Formula & Case & Method & Remark & Mean ICOHP of the intact back bonds to Si before the modification (surface N bonded to 1 H of the added atoms) [eV] & Mean ICOHP of the intact back bonds to Si after the modification (surface N bonded to 1 H of the added atoms) [eV] \\
\hline
β-Si3N4(0001) with 6.0 OH and 6.0 NH per nm², after adsorbing 0.7 HCl per nm² & 1.50 nm² cell & r2SCAN+rVV10 & from a provisional projection; the starting surface has a lower form & -8.42 & -6.52 \\